Compound & Symmetry & Theory & Result \\
\hline
yttrium gold zinc silicide Y$_{3}$Au$_{2}$Zn$_{2}$Si$_{4}$ & Immm, No. 71 & DFT-r2SCAN & mean Bader basin volume (Y) 16.1 Å³; mean Bader basin volume (Au) 21.2 Å³; mean Bader basin volume (Zn) 19.3 Å³; mean Bader basin volume (Si) 19.9 Å³ \\
potassium gold germanide K$_{4}$Au$_{7}$Ge$_{2}$ & R-3m, No. 166 & DFT-r2SCAN & mean Bader basin volume (K) 22.1 Å³; mean Bader basin volume (Au) 30.3 Å³; mean Bader basin volume (Ge) 21.1 Å³ \\
CrIr$_{4}$Ga$_{3}$ intermetallic & P4/mmm, No. 123 & DFT-r2SCAN & mean Bader basin volume (Cr) 9.1 Å³; mean Bader basin volume (Ir) 18.0 Å³; mean Bader basin volume (Ga) 9.8 Å³ \\
Pt$_{2}$Al$_{3}$ intermetallic & P-3m1, No. 164 & DFT-r2SCAN & mean Bader basin volume (Pt) 30.9 Å³; mean Bader basin volume (Al) 6.0 Å³ \\
manganese nickel antimonide MnNi$_{4}$Sb & C2/m, No. 12 & DFT-r2SCAN & mean Bader basin volume (Mn) 10.4 Å³; mean Bader basin volume (Ni) 11.8 Å³; mean Bader basin volume (Sb) 17.2 Å³ \\
Na$_{4}$FeCl$_{6}$F & F-43m, No. 216 & r2SCAN+U+rVV10 & mean Bader basin volume (Na) 9.9 Å³; mean Bader basin volume (Fe) 9.3 Å³; mean Bader basin volume (Cl) 35.8 Å³; mean Bader basin volume (F) 20.7 Å³ \\
silver palladium selenide AgPd$_{4}$Se$_{8}$ & F-43m, No. 216 & DFT-r2SCAN & mean Bader basin volume (Ag) 23.5 Å³; mean Bader basin volume (Pd) 15.8 Å³; mean Bader basin volume (Se) 26.6 Å³ \\
rubidium potassium iodide Rb$_{3}$KI$_{4}$ & P2/c, No. 13 & r2SCAN+rVV10 & mean Bader basin volume (Rb) 30.5 Å³; mean Bader basin volume (K) 23.7 Å³; mean Bader basin volume (I) 64.3 Å³ \\
CaCuAgGa2 & I-4m2 & DFT-r2SCAN & mean Bader basin volume (Ca) 14.5 Å³; mean Bader basin volume (Cu) 17.8 Å³; mean Bader basin volume (Ag) 22.2 Å³; mean Bader basin volume (Ga) 20.4 Å³ \\
silver niobium vanadium sulfide Ag$_{15}$Nb$_{2}$V$_{3}$S$_{20}$ & P-42m, No. 111 & r2SCAN+rVV10 & mean Bader basin volume (Ag) 22.6 Å³; mean Bader basin volume (Nb) 13.4 Å³; mean Bader basin volume (V) 9.7 Å³; mean Bader basin volume (S) 30.2 Å³ \\
barium calcium fluoride BaCa$_{2}$F$_{8}$ & C2/m, No. 12 & DFT-r2SCAN & mean Bader basin volume (Ba) 23.6 Å³; mean Bader basin volume (Ca) 11.4 Å³; mean Bader basin volume (F) 14.5 Å³ \\
CoTi4Se8 & C2/m & DFT-r2SCAN & mean Bader basin volume (Co) 11.7 Å³; mean Bader basin volume (Ti) 9.7 Å³; mean Bader basin volume (Se) 26.9 Å³ \\
strontium copper fluoride SrCu$_{4}$F$_{12}$ & Im-3, No. 204 & DFT-r2SCAN & mean Bader basin volume (Sr) 14.6 Å³; mean Bader basin volume (Cu) 7.7 Å³; mean Bader basin volume (F) 13.8 Å³ \\
Ni$_{3}$Pd$_{3}$Pt intermetallic & R-3, No. 148 & DFT-r2SCAN & mean Bader basin volume (Ni) 10.7 Å³; mean Bader basin volume (Pd) 14.7 Å³; mean Bader basin volume (Pt) 17.0 Å³ \\
Sc$_{2}$MgRh$_{4}$In intermetallic & P4/mmm, No. 123 & DFT-r2SCAN & mean Bader basin volume (Sc) 9.8 Å³; mean Bader basin volume (Mg) 5.3 Å³; mean Bader basin volume (Rh) 21.8 Å³; mean Bader basin volume (In) 15.8 Å³ \\
CoPdSe4 & P21/c & DFT-r2SCAN & mean Bader basin volume (Co) 11.6 Å³; mean Bader basin volume (Pd) 16.6 Å³; mean Bader basin volume (Se) 21.1 Å³ \\